Formula, Symmetry, Case, Method, Remark, Result, measured
B2 TiCo, -, -, DFT (PBEsol), -, magnetic moment 0.0 μB per atom, -
SnPtSSe3, #156, "P_Se center (site 1 of 3), substitution level 1/12", DFT (LDA), doubtful: it includes the strain energy of another functional's geometry, substitution energy 0.3 eV, -
W2AlN(10-10) slab, #194, slab thickness = 7.4 Å, DFT (PBE), -, calculated band gap 0.0 eV, -
A-type Y2O3, P-3m1, "(11-20) surface, 5.5 Å film", DFT (LDA), -, ionization energy 4.1 eV, -
corundum-type In2O3(0001) slab, -, slab thickness = 7.3 Å, PBE+D3, -, surface energy 1.3 J/m², -
Th2Zn, #140, "Cd_Zn center, doped with 25% cadmium", DFT (r2SCAN), -, density of states within about 0.4 eV of the Fermi level 1.043 states/eV per atom, -
HfZrNbN3(110) slab, #107, slab thickness = 4.5 Å, DFT (r2SCAN), -, work function 2.8 eV, -
Co4HfZrSi4, #65, -, DFT (PBEsol), -, lattice constant a 5.228 Å; lattice constant b 9.552 Å; lattice constant c 5.228 Å; density 7.858 g/cm³; mean distance to the nearest neighbour 2.346 Å; mean distance from Co to its 4 nearest neighbours 2.217 Å, -
Ni2GeSi(001) slab, #11, slab thickness = 11.3 Å, DFT (r2SCAN), -, surface energy 1.5 J/m², -
HgS, #186, -, DFT (PBEsol), doubtful, formation energy -0.2 eV per atom, "HgS (α (cinnabar), P3121): formation enthalpy = -58.2 kJ/mol (298 K)"
ZrSi2, -, "(001) surface slab, ~9 Å thick, outermost Zr replaced by Ti", DFT (PBE), -, density of states within about 0.2 eV of the Fermi level 0.424 states/eV per atom, -
Fe2AlB2 MAB phase(100) slab, -, slab thickness = 8.7 Å, DFT (PBEsol), -, work function 5.0 eV, -
galena (PbS), -, "(001) face, slab thickness = 14.8 Å", DFT (LDA), doubtful: it includes the strain energy of another functional's geometry, surface energy 0.3 J/m², -
Hf3Cu4Ge2, P-62m, -, DFT (LDA), -, density of states within about 0.4 eV of the Fermi level 0.325 states/eV per atom, -
Ba4Ge2Se4TeS3, #6, -, DFT (PBEsol), -, volume 30 Å³ per atom, -
Na3PSe4(100) slab, #114, slab thickness = 11.1 Å, PBE0@PBE, -, ionization energy 6.4 eV, -
Pd5In3, #55, "Al_In center (next to 4 In and 8 Pd), doped with 8.33% aluminum", DFT (PBE), -, density of states within about 0.4 eV of the Fermi level 0.366 states/eV per atom, -
TlBiTe2, R-3m, "(10-10) surface, 6.6 Å film", DFT (PBE), -, mean distance to the nearest neighbour 3.077 Å; distance between the film's outermost nuclei 7.622 Å; shortest distance between two atoms 2.812 Å, -
SnGeSe2, #36, -, DFT (r2SCAN), -, formation energy -0.3 eV per atom, -
Ga4Al2Sb3N3, #6, -, DFT (PBEsol), -, density 5.466 g/cm³; mean distance to the nearest neighbour 2.182 Å; lattice constant a 5.662 Å; lattice constant b 3.195 Å; lattice constant c 12.48 Å; β of the conventional cell 95.20 °, -
PdNiGe(11-20) slab, #156, slab thickness = 8.1 Å, DFT (PBE), -, mean distance to the nearest neighbour 2.421 Å; distance between the film's outermost nuclei 7.058 Å; shortest distance between two atoms 2.316 Å, -
PtNiGeSi(100) slab, #31, slab thickness = 7.1 Å, DFT (PBEsol), -, work function 4.8 eV, -
TiTaNb2N4, #156, "C_N center (next to 3 Ta and 3 Ti), 25% C-doped, under +1.5% (0001) epitaxial strain", DFT (LDA), -, density of states within about 0.4 eV of the Fermi level 0.342 states/eV per atom, -
HfTi3O8, #10, "F_O center (site 2 of 4), doped with 6.25% fluorine", DFT (PBE), -, net spin moment of the cell 1 μB; largest spin moment on one atom 0.283 μB, -
half-Heusler YPdSb, -, "V_Y^0 center, supercell size: 24 atoms", DFT (LDA), -, calculated widest gap near the Fermi level 0.292 eV; calculated gap between filled and empty levels 0.000 eV, -
orthorhombic NiGe(100) slab, -, slab thickness = 5.3 Å, DFT (LDA), -, mean distance to the nearest neighbour 2.301 Å; distance between the film's outermost nuclei 4.630 Å; shortest distance between two atoms 2.264 Å, -
rhombohedral Ca3SiO5, -, "As_O center (site 1 of 9), substitution level 1/15", optB88-vdW, -, net spin moment of the cell 1 μB; largest spin moment on one atom 0.345 μB, -
SnGeSi2O8, #47, "Bi_Sn center, substitution level 1/4", DFT (PBE), -, lattice constant a 2.899 Å; lattice constant b 6.353 Å; lattice constant c 6.432 Å; mean distance from the doped site to its 6 nearest neighbours 2.124 Å; change in volume per atom 2.264 %, -
monoclinic ZrO2(001) slab, #14, slab thickness = 8.0 Å, DFT (PBEsol), -, ionization energy 7.2 eV, -
monoclinic wolframite ScNbO4(001) slab, -, slab thickness = 5.1 Å, DFT (r2SCAN), -, electron affinity 3.9 eV, -
NbTa(100) slab, #65, slab thickness = 6.5 Å, DFT (PBEsol), -, surface energy 2.9 J/m², -
HfTiO4, P21, "(001) surface, 10.1 Å film", MACE-MPA-0 (machine-learned potential), -, surface energy 2.3 J/m², -